First-principles data

1. B4 magnesia: PET-OMAD-S (machine-learned potential) bulk modulus 115 GPa; vs expt.: MgO (cubic, Fm-3m): bulk modulus 160 GPa
2. CdMg<sub>6</sub>Se<sub>3</sub>Te<sub>4</sub> (R3m, #160): LDA directional harmonic mean hole mass ⟨1/m<sub>h</sub>*⟩⁻¹ 0.342 mₑ